Compound, Space group, System, Theory, Result
C2 Ge1 Si2 Sn1, "P1, triclinic", "neutral V_C (site 1 of 3), 24-atom cell", r2SCAN meta-GGA, largest host-atom relaxation distance 0.370 Å
Ge1 Pd2, "P31m, trigonal", "Ga_Pd (11-fold site), 1 in 18", DFT (PBEsol), density of electronic states g(E) within roughly 0.4 eV on either side of the Fermi level 0.215 states/eV per atom